We ran DFT (PBEsol) on Pt<sub>10</sub>GaPb (Pmmm, no. 47) and found that its enthalpy of formation is -0.14 eV per atom. When ordered HfSe<sub>2.5</sub>S<sub>0.5</sub> (Pm, no. 6) is calculated with r2SCAN+D3(BJ), the enthalpy of formation is -1.23 eV per atom.